Calculations on Sr2Si2O5(OH)2·H2O in Fdd2 with r2SCAN yield a H–O nearest-neighbor distance of 0.99 Å, a Si–O nearest-neighbor distance of 1.60 Å and a Sr–O nearest-neighbor distance of 2.46 Å. With r2SCAN, we obtain for V2MnRu3 in P4/mmm a V–Ru nearest-neighbor distance of 2.49 Å and a Mn–Ru nearest-neighbor distance of 2.71 Å. With r2SCAN, we obtain for Au2SbSe in R-3m an Au–Se nearest-neighbor distance of 2.77 Å and an Au–Sb nearest-neighbor distance of 2.81 Å. Calculations on Hf<sub>2</sub>Rh<sub>3</sub>Ti in P-3m1, no. 164 with r2SCAN yield a Hf–Rh nearest-neighbor distance of 2.72 Å and a Ti–Rh nearest-neighbor distance of 2.77 Å. With r²SCAN+rVV10, we obtain for ClPaRbSe<sub>2</sub> in P2<sub>1</sub>/m, no. 11 a Pa–Cl nearest-neighbor distance of 2.64 Å, a Pa–Se nearest-neighbor distance of 2.81 Å and a Rb–Cl nearest-neighbor distance of 3.23 Å. Calculations on Ga<sub>3</sub>PdRh<sub>2</sub>Sc<sub>3</sub> in P-62m, no. 189 with r2SCAN yield a Pd–Ga nearest-neighbor distance of 2.59 Å, a Rh–Ga nearest-neighbor distance of 2.63 Å and a Sc–Rh nearest-neighbor distance of 2.77 Å. Calculations on Br<sub>3</sub>CsKLi in Cmcm, no. 63 with r²SCAN+rVV10 yield a Li–Br nearest-neighbor distance of 2.49 Å, a K–Br nearest-neighbor distance of 3.13 Å and a Cs–Br nearest-neighbor distance of 3.63 Å. With r²SCAN+rVV10, we obtain for I<sub>6</sub>InLu in C2, no. 5 an In–I nearest-neighbor distance of 2.93 Å and a Lu–I nearest-neighbor distance of 2.97 Å. Calculations on triclinic C15H13Cl3EuN3O in P-1, no. 2 with r²SCAN+rVV10 yield a H–O nearest-neighbor distance of 0.98 Å, a H–C nearest-neighbor distance of 1.08 Å, a N–C nearest-neighbor distance of 1.34 Å, a H–Cl nearest-neighbor distance of 2.19 Å and a Eu–O nearest-neighbor distance of 2.48 Å. With r2SCAN, we obtain for Ba<sub>2</sub>IrPt<sub>3</sub>Sb<sub>4</sub> in P-4m2, no. 115 an Ir–Sb nearest-neighbor distance of 2.70 Å, a Pt–Sb nearest-neighbor distance of 2.70 Å and a Ba–Ir nearest-neighbor distance of 3.54 Å. Calculations on Hg3Te2Br2 in I213 with r²SCAN+rVV10 yield a Hg–Te nearest-neighbor distance of 2.70 Å and a Hg–Br nearest-neighbor distance of 3.07 Å. With r2SCAN, we obtain for Ba<sub>4</sub>BiO<sub>8</sub>Sb in Cmmm, no. 65 a Sb–O nearest-neighbor distance of 1.98 Å, a Bi–O nearest-neighbor distance of 2.30 Å and a Ba–O nearest-neighbor distance of 2.47 Å. With r2SCAN, we obtain for SrAuZn2Ga in Imm2 a Zn–Ga nearest-neighbor distance of 2.55 Å, an Au–Ga nearest-neighbor distance of 2.59 Å and a Sr–Au nearest-neighbor distance of 3.40 Å. With r2SCAN, we obtain for LaSc2Ge4 in Immm a Ge–Ge nearest-neighbor distance of 2.54 Å, a Sc–Ge nearest-neighbor distance of 2.77 Å and a La–Ge nearest-neighbor distance of 3.22 Å. With r2SCAN, we obtain for Zr2Cu2SnSiAs2 in P-4m2 a Cu–As nearest-neighbor distance of 2.51 Å, a Sn–Si nearest-neighbor distance of 2.67 Å and a Zr–As nearest-neighbor distance of 2.82 Å. With r2SCAN, we obtain for Rh<sub>2</sub>Sn<sub>5</sub> in C2/c, no. 15 a Rh–Sn nearest-neighbor distance of 2.66 Å. With r²SCAN+U, we obtain for K2CoSiO4 in Pca21 a Si–O nearest-neighbor distance of 1.63 Å, a Co–O nearest-neighbor distance of 1.96 Å and a K–O nearest-neighbor distance of 2.61 Å. With r2SCAN, we obtain for A15 Nb<sub>3</sub>Pb a Nb–Nb nearest-neighbor distance of 2.68 Å and a Nb–Pb nearest-neighbor distance of 2.99 Å. With r²SCAN+rVV10, we obtain for Br<sub>2</sub>FIn in Immm, no. 71 an In–F nearest-neighbor distance of 2.10 Å and an In–Br nearest-neighbor distance of 2.66 Å. With r2SCAN, we obtain for Al<sub>3</sub>CoNiPtZr<sub>3</sub> in P-6, no. 174 a Ni–Al nearest-neighbor distance of 2.44 Å, a Zr–Co nearest-neighbor distance of 2.66 Å and a Pt–Al nearest-neighbor distance of 2.70 Å. Calculations on B<sub>6</sub>Ta<sub>2</sub>TiV<sub>2</sub> in Cmmm, no. 65 with r2SCAN yield a B–B nearest-neighbor distance of 1.75 Å, a V–B nearest-neighbor distance of 2.30 Å, a Ta–B nearest-neighbor distance of 2.34 Å and a Ti–B nearest-neighbor distance of 2.37 Å. With r2SCAN, we obtain for GdPtSn in P-62m, no. 189 a Pt–Sn nearest-neighbor distance of 2.80 Å and a Gd–Pt nearest-neighbor distance of 3.05 Å. With r²SCAN+U, we obtain for NaUF6 in Fm-3m a U–F nearest-neighbor distance of 2.08 Å and a Na–F nearest-neighbor distance of 2.28 Å. Calculations on In<sub>11</sub>Mg<sub>9</sub>Ni<sub>4</sub> in Cmmm, no. 65 with r2SCAN yield a Ni–In nearest-neighbor distance of 2.66 Å, a Mg–Ni nearest-neighbor distance of 2.82 Å and a Mg–In nearest-neighbor distance of 2.94 Å. Calculations on Ba5Sr3Pt2 in Ibam with r2SCAN yield a Sr–Pt nearest-neighbor distance of 2.99 Å, a Ba–Pt nearest-neighbor distance of 3.03 Å and a Ba–Ba nearest-neighbor distance of 4.31 Å. With r²SCAN+rVV10, we obtain for Cs2MgTe2 in Ibam a Mg–Te nearest-neighbor distance of 2.82 Å and a Cs–Te nearest-neighbor distance of 3.85 Å. With r2SCAN, we obtain for GaS<sub>4</sub>SrY in P2<sub>1</sub>/m, no. 11 a Ga–S nearest-neighbor distance of 2.23 Å, an Y–S nearest-neighbor distance of 2.73 Å and a Sr–S nearest-neighbor distance of 2.88 Å. With r²SCAN+rVV10, we obtain for Cl<sub>4</sub>GaTl in P2<sub>1</sub>/m, no. 11 a Ga–Cl nearest-neighbor distance of 2.18 Å and a Tl–Cl nearest-neighbor distance of 3.23 Å. With r2SCAN, we obtain for HfSi<sub>2</sub>Ta<sub>2</sub>Zr in I4mm, no. 107 a Ta–Ta nearest-neighbor distance of 2.71 Å, a Ta–Si nearest-neighbor distance of 2.73 Å, a Zr–Si nearest-neighbor distance of 2.77 Å and a Hf–Si nearest-neighbor distance of 2.78 Å. Calculations on Rb2BiPaO6 in Fm-3m with r2SCAN yield a Bi–O nearest-neighbor distance of 2.13 Å, a Pa–O nearest-neighbor distance of 2.17 Å and a Rb–O nearest-neighbor distance of 3.04 Å. Calculations on Ga<sub>4</sub>GeLa<sub>2</sub>Pd<sub>3</sub> in P-4m2, no. 115 with r2SCAN yield a Pd–Ga nearest-neighbor distance of 2.47 Å, a Ga–Ge nearest-neighbor distance of 2.60 Å and a La–Ga nearest-neighbor distance of 3.32 Å. With r²SCAN+rVV10, we obtain for Cs2Sn3Cl8 in C2/m a Sn–Cl nearest-neighbor distance of 2.65 Å and a Cs–Cl nearest-neighbor distance of 3.38 Å.